| Compound | Space group | System | Method | Result |
|---|---|---|---|---|
| osmium technetium oxide (OsTcO6) | P4/mmm | P = 4 GPa | r2SCAN | mean density of states in a window of roughly ±0.2 eV centred on EF 0.278 states/eV per atom |
| tin silicide (SnSi2) | Fm-3m | P = 3 GPa | PBEsol | mean density of states in a window of roughly ±0.2 eV centred on EF 0.575 states/eV per atom; avg. Fermi velocity vF 11.23 10⁵ m/s; enthalpy difference with respect to the Imma structure 552.6 meV per atom |
| Ti2SiGe3 | Cm | - | SCAN | mean density of states in a window of roughly ±0.2 eV centred on EF 0.530 states/eV per atom |
| PbSiAs2 | P3m1 | - | RPBE | mean density of states in a window of roughly ±0.2 eV centred on EF 0.345 states/eV per atom; avg. Fermi velocity vF 6.443 10⁵ m/s |